Simulation summary

initially bare 4H-SiC(11-20), after adsorbing 14.9 F per nm², 1.07 nm² cell
functional: r2SCAN+rVV10
remark: a rebuilt layer, which a real surface needn't reach; this method missed its lab check on level shifts
E$_{VBM}$ − E$_{vac}$ for the upper half of the slab: -6.76 eV
LUMO energy of the top half of the slab with respect to the vacuum level: -6.21 eV

clean adatom/rest-atom reconstructed Si(111)-(2×2) after uptake of 5.9 HF/nm², periodic surface cell, 1.53 nm² in area
functional: r2SCAN+rVV10
remark: a rebuilt layer, which a real surface needn't reach; this method missed its lab check on level shifts
E$_{VBM}$ − E$_{vac}$ for the upper half of the slab: -5.77 eV
LUMO energy of the top half of the slab with respect to the vacuum level: -4.47 eV